First-principles data

Crystal, Symmetry, Theory, Magnetization M [μB/atom]
BiNi2ScO6, R3, DFT-r2SCAN, 0.00